An S atom (bonded to 3 Ru of the surface) of adsorbed atomic S on Ru(0001) slab with an ordered (2×2) overlayer of O adatoms in threefold hcp positions (¼ monolayer) (surface concentration Γ = 0.99 nm⁻²) was studied in RPBE ΔSCF on r2SCAN+rVV10 geometries (remark: not checked against measurements), where its core-level S 2p3/2 binding-energy shift (relative to S bonded to 2 H in gaseous H2S, after adding the adsorbate-free surface's work function) equals -3.64 eV. An S atom (bonded to H and C, and to Al of the surface) of intact adsorbed EtSH on bare non-crystalline Al₂O₃ (surface concentration Γ = 0.90 nm⁻²) was studied in r2SCAN ΔSCF on r2SCAN+rVV10 geometries (remark: not checked against measurements; one small patch, and a learned potential made the glass; at best metastable, as a reacted form is lower), where its core-level S 2p3/2 binding-energy shift (relative to S bonded to H and C in gaseous EtSH) equals 1.19 eV, its initial-state part of the S 2p3/2 shift (relative to S bonded to H and C in gaseous EtSH) equals 2.25 eV and its final-state (screening) part of the S 2p3/2 shift (relative to S bonded to H and C in gaseous EtSH) equals -1.06 eV.